Calculated properties

binary-encounter-Bethe (BEB) theory on G0W0 levels//ωB97X-D3(BJ) run on gaseous Ge(SiCl3)Cl3, name: trichloro(trichlorosilyl)germane (remark: not checked against measurements) finished: electron energy E_max at peak ionization cross section = 68 eV
binary-encounter-Bethe (BEB) theory on G0W0 levels//ωB97X-D3(BJ) run on gaseous SnH2(py), name: dihydrido(pyridine)tin (remark: not checked against measurements) finished: electron energy E_max at peak ionization cross section = 64 eV